Simulation summary

With harmonic transition-state theory on r2SCAN+rVV10//rev-vdW-DF2, we obtain for the reaction Pt(cyclo[CH2CH2CHCHCH2CHCHCH])* → Pt* + cyclo[CH2CH2CHCHCH2CHCHCH]* on Si-terminated PtSi(011) (axes b < a < c) (remark: the same calculation in rev-vdW-DF2 missed its lab check on barriers; the surface itself rearranges; a much lower path may exist; no saddle, and the path may rise further) a log10 of the backward rate constant in s⁻¹ (300 °C, per site at unit coverages) of 9.3.
With r²SCAN, we obtain for a substitutional tungsten impurity at the zirconium site (W_Zr) in monoclinic ZrO2 (most stable configuration of each charge state) (remark: the supercell may bias an open shell's anisotropy; not checked against measurements) a lowest principal value of the elastic dipole (positive if it expands the crystal) (charge +1, Fermi level at the valence band top) of -10.3 eV, a middle principal value of the elastic dipole (positive if it expands the crystal) (charge +1, Fermi level at the valence band top) of -5.7 eV and a highest principal value of the elastic dipole (positive if it expands the crystal) (charge +1, Fermi level at the valence band top) of -3.2 eV.
Calculations on CH3CH(CH3)CH3/γ-TiAl(110) (Al-terminated) with r2SCAN+rVV10//rev-vdW-DF2 (remark: the same calculation in rev-vdW-DF2 missed its lab check on binding energies; the slab's lower magnetic state isn't used) yield a harmonic free energy of adsorption at 10 Pa (200 °C) of 0.76 eV, a harmonic free energy of adsorption at 10 Pa (300 °C) of 0.97 eV and a harmonic free energy of adsorption at 10 Pa (400 °C) of 1.18 eV.
Calculations on LaOs2Si2 (space group I4/mmm, tetragonal) with r2SCAN + spin-orbit coupling (remark: not checked against measurements) yield a product ρλ of resistivity and mean free path (constant mean free path, along a) of 22.3 ×10⁻¹⁶ Ω m², a product ρλ of resistivity and mean free path (constant mean free path, along c) of 10.5 ×10⁻¹⁶ Ω m² and a product ρλ of resistivity and mean free path (constant mean free path, averaged over directions) of 16.3 ×10⁻¹⁶ Ω m².